DFT results

crystal & symmetry & system & method & average volume per atom [A^3/atom] \\
\hline
Na$_2$PdC$_2$ & P-3m1 & -1% biaxial strain in the (0001) plane & PET-OMat-S (machine-learned potential) & 18.2 \\
Hf2ZrTiSe8 & P-3m1 & +1.2% biaxial strain in the (0001) plane & optB88-vdW & 25.5 \\
NiZn$_5$O$_6$ & P3m1 & +2% biaxial strain in the (0001) plane & rigid-ion Morse (force field) & 11.7 \\
Rb$_2$VMo$_3$O$_{12}$ & C2 & - & PBE+U & 15.5 \\